Computed values

formula  system  method  remark  log10(k$_{max}$ / s⁻¹) at 300 °C in 100 Pa N$_2$, with k$_{max}$ an upper bound on the rate constant
gas-phase reaction Al(C2H5)2I → Al(C2H5)(CH2)I + CH3  -  a collision-limit estimate on CCSD(T)//PBE0-D3(BJ) with Lindemann falloff  not checked against measurements  -11.8
the gas-phase reaction tmeda → CH3N(CH3)CH2CH2 + N(CH3)2  tmeda: tetramethylethylenediamine  a collision-limit estimate on ωB97M(2)//PBE0-D3(BJ) with Lindemann falloff  not checked against measurements  -8.6
gas-phase reaction Al(CH3CH(CH2)CH3)2(EtCp) → Al(CH3CH(CH2)CH3)(EtCp)(CH3) + CH3CHCH2  -  transition-state theory on PBE0-D3(BJ) with Lindemann falloff  the same calculation in ωB97M-V missed its lab check on main-group rates; a bond opens before this saddle, over an unknown barrier  -3.2
gas-phase reaction Al(C2H5)2Br → Al(C2H5)(CH2)Br + CH3  -  a collision-limit estimate on ωB97M(2)//PBE0-D3(BJ) with Lindemann falloff  not checked against measurements  -12.7
gas-phase reaction AlH2Cp → AlHCp + H  -  a collision-limit estimate on PBE0-D3(BJ) with Lindemann falloff  not checked against measurements  -11.8
gas-phase reaction SiH3OC(CF3)(CHC(CF3)(O)) → SiH2OC(CF3)(CHC(CF3)(O)) + H  -  a collision-limit estimate on ωB97M-V//PBE0-D3(BJ) with Lindemann falloff  not checked against measurements  0.3
gas-phase reaction SiCl3CH2CHCH2 → CH2CHCH2 + SiCl3  -  a collision-limit estimate on ωB97M(2)//PBE0-D3(BJ) with Lindemann falloff  not checked against measurements  -11.3
the gas-phase reaction SiI3OH → SiI2OH + I  -  a collision-limit estimate on r²SCAN-D4//PBE0-D3(BJ) with Lindemann falloff  not checked against measurements  -8.2
the gas-phase reaction Al(acac)(CH3)2 → Al(acac)(CH3) + CH3  acac: acetylacetonate  a collision-limit estimate on CCSD(T)//PBE0-D3(BJ) with Lindemann falloff  not checked against measurements  -10.9
gas-phase reaction Ru(hfac)2(CO)2 → Ru(hfac)(CO)2 + hfac  hfac: hexafluoroacetylacetonate  a collision-limit estimate on r²SCAN-D4//PBE0-D3(BJ) with Lindemann falloff  not checked against measurements  -9.0
gas-phase reaction MoBr4 → MoBr3 + Br  -  a collision-limit estimate on CCSD(T)//PBE0-D3(BJ) with Lindemann falloff  not checked against measurements  -9.0
gas-phase reaction ZrCp2Cl2 → ZrCpCl2 + Cp  -  a collision-limit estimate on ωB97M(2)//PBE0-D3(BJ) with Lindemann falloff  not checked against measurements  -13.9
gas-phase reaction Ru(CH3)Cp(CO)2 → RuCp(CO)2 + CH3  -  a collision-limit estimate on r²SCAN-D4//PBE0-D3(BJ) with Lindemann falloff  not checked against measurements  -1.0
gas-phase reaction CH3CH(CH3)NCHCH3 → CH3CHCH3 + CH3CHN  -  a collision-limit estimate on PBE0-D3(BJ) with Lindemann falloff  not checked against measurements  -6.8
the gas-phase reaction Nb((CH3)3CN)(N(CH3)2)3 → Nb(CH3C(CH3)N)(N(CH3)2)3 + CH3  -  a collision-limit estimate on r²SCAN-D4//PBE0-D3(BJ) with Lindemann falloff  not checked against measurements  -2.9
the gas-phase reaction Al(CH3CH(CH2)CH3)2(acac) → Al(CH3CH(CH2)CH3)2 + acac  acac: acetylacetonate  a collision-limit estimate on CCSD(T)//PBE0-D3(BJ) with Lindemann falloff  not checked against measurements  -30.4
gas-phase reaction Ni(Me-amd)2 → Ni(Me-amd)(CH3) + CH3NCNCH3  Me-amd: N,N'-dimethylacetamidinate  transition-state theory on ωB97M(2)//PBE0-D3(BJ) with Lindemann falloff  the same calculation in ωB97M-V missed its lab check on main-group rates; the saddle lies below the separated products; far from the other functionals; a ground state's spin is unsure; a bond opens before this saddle, over an unknown barrier; the products need a change of spin  -4.7
gas-phase reaction RhH(CO)4 → RhH(CO)3 + CO  -  a collision-limit estimate on PBE0-D3(BJ) with Lindemann falloff  not checked against measurements  5.9
gas-phase reaction Al(N(CH3)2)2F → Al(N(CH3)2)(CH3N)F + CH3  -  a collision-limit estimate on ωB97M-V//PBE0-D3(BJ) with Lindemann falloff  not checked against measurements  -13.4
gas-phase reaction AlH2(CH2CHCH2) → AlH2 + CH2CHCH2  -  a collision-limit estimate on PBE0-D3(BJ) with Lindemann falloff  not checked against measurements  -7.2
gas-phase reaction Mo(CH2CHCH2)Cp(CO)2 → Mo(CH2CHCH2)(CO)2 + Cp  -  a collision-limit estimate on ωB97M(2)//PBE0-D3(BJ) with Lindemann falloff  not checked against measurements; far from the other functionals; a ground state's spin is unsure  -25.6
the gas-phase reaction Al(EtCp)I2 → Al(cyclo[C(CH2)CHCHCHCH])I2 + CH3  -  a collision-limit estimate on r²SCAN-D4//PBE0-D3(BJ) with Lindemann falloff  not checked against measurements  -7.6
the gas-phase reaction Mo(CH2CHCH2)Cp(CO)2 → Mo(CH2CHCH2)Cp(CO) + CO  -  a collision-limit estimate on CCSD(T)//PBE0-D3(BJ) with Lindemann falloff  not checked against measurements; a ground state's spin is unsure  0.4
gas-phase reaction AlH2I → AlHI + H  -  a collision-limit estimate on ωB97M-V//PBE0-D3(BJ) with Lindemann falloff  not checked against measurements  -19.4